At the LDA on r²SCAN+rVV10 geometries level, a vacuum-separated ZrO2 (-111) slab containing 6 cation layers and constructed from the monoclinic structure (space group P21/c) (clean, 1 Sn-for-Zr substitution per surface cell of 44 Å², dopants in the outermost cation layer) (remark: the same calculation in r2SCAN+rVV10 missed its lab check) shows a segregation energy from the film's middle (negative if favorable) of -0.351 eV per Sn.